Computed values

| Crystal | Space group | Functional | Remark | Magnetization M [Bohr magnetons per atom] |
|---|---|---|---|---|
| CoRhBi2 | P-3m1 | r2SCAN+rVV10 | - | 0.42 |
| SrBi2NiSe5 | P21/m | DFT (r2SCAN) | the magnetic order is undecided | 0.00 |
| PdTiS2 | R3m | r2SCAN+rVV10 | - | 0.00 |
| Fe9Sn | P-1 | DFT (r2SCAN) | - | 2.35 |
| Ni2NbSi | P63/mmc | DFT (r2SCAN) | - | 0.00 |
| TiMn2C | P4/nmm | DFT (r2SCAN) | - | 0.03 |
| Ba2NiPdO5 | Pmma | r2SCAN+U | - | 0.00 |
| CuAl3O6 | R32 | DFT (r2SCAN) | - | 0.00 |
| ZrCoPd2 | P3m1 | DFT (r2SCAN) | the magnetic order is undecided | 0.23 |
| CuInAlTe4 | C2221 | r2SCAN+rVV10 | - | 0.00 |
| (AsF3)(BF3) | P21/c | DFT (r2SCAN) | - | 0.00 |
| CaReO3 | Pnma | hybrid DFT (HSE06) | - | 0.00 |
| Bi2InO2S2Cl | I4mm | r2SCAN+rVV10 | - | 0.00 |
| Zr2VO5 | Cc | r2SCAN+U | - | 0.00 |
| LaMg3As3 | P63mc | r2SCAN+rVV10 | - | 0.00 |
| LiAg6Ni4O12 | P2/m | DFT (r2SCAN) | - | 0.04 |
| K2AgVS4 | Fddd | hybrid DFT (HSE06) | - | 0.00 |
| ZnPtO2 | P-6m2 | DFT (r2SCAN) | the magnetic order is undecided | 0.00 |
| pseudobrookite ferric titanate | - | r2SCAN+U | - | 0.00 |
| Ba3SrCa4Re8O24 | Pmm2 | hybrid DFT (HSE06) | - | 0.00 |
| Sc3AlCrN5 | P2/c | DFT (r2SCAN) | - | 0.00 |
| ruthenium trioxide (RuO3) | Cmcm | r2SCAN+rVV10 | - | 0.00 |
| TaReC | P4/nmm | DFT (r2SCAN) | - | 0.00 |
| BaCo2N2 | P-3m1 | DFT (r2SCAN) | - | 0.00 |
| Ca2Ga(CN2)2N | Cm | DFT (r2SCAN) | - | 0.00 |
| MgCdS2 | Pna21 | r2SCAN+rVV10 | - | 0.00 |
| ZnMo2O5 | Cc | DFT (r2SCAN) | - | 0.00 |
| ThFeC2 | Cc | DFT (r2SCAN) | - | 0.00 |
| CuAuGeSe3 | Cc | r2SCAN+rVV10 | - | 0.00 |
| Ge2Se5 | I41/acd | r2SCAN+rVV10 | - | 0.00 |
| WSeF2 | P31m | r2SCAN+U+rVV10 | the magnetic order is undecided | 0.25 |
| Zr2CuSi | P21/c | DFT (r2SCAN) | - | 0.00 |